When AbA/BcB/CaC-stacked 3-layer MoS2 (stacking listed bottom to top, anions in uppercase, under an out-of-plane electric field D/ε0, positive pointing up, fixed atomic positions) is calculated with r2SCAN+rVV10 (remark: not checked against measurements), the perpendicular electronic 2D polarizability α2D/ε_0 (slope of potential step vs. external field) is 15.40 Å.